{"compound": "(101) surface of α-cristobalite SiO2 with 4.9 Q³ silanols/nm²", "system": "band of the O-H stretch of hydrogen-bonded OH bonded to Si (one mode per cell) at the reacting site before the step O-HfCl3* + iPrOH → O-HfCl2(OiPr)* + HCl (earlier: HfCl4 binds at O-H and loses Cl as HCl), 1.6 nm² surface cell", "method": "PBEsol", "remark": "not checked against measurements; rough, from few k-points", "total in-plane IR intensity per cell (both components added) [km/mol]": 770}